{"formula": "SnGe2", "sg": "I-4m2", "case": "point defect Sb(Ge) (next to 4 Sn), site fraction 1/20", "xc": "PET-MAD-S 1.6 (machine-learned potential)", "substitution energy [eV]": 0.2}
{"formula": "FrPbSb", "sg": "C2/m", "case": "point defect Te(Sb), site fraction 1/12", "xc": "r2SCAN", "substitution energy [eV]": -0.6}
{"formula": "AgCuHgSnS4", "sg": "I-4", "case": "point defect Bi(Sn), site fraction 1/4", "xc": "PET-MAD-S 1.6 (machine-learned potential)", "substitution energy [eV]": 1.2}
{"formula": "Pb2SnSTe2", "sg": "P-3m1", "case": "P substituting for S, 1 in 4", "xc": "r2SCAN", "remark": "doubtful", "substitution energy [eV]": 1.6}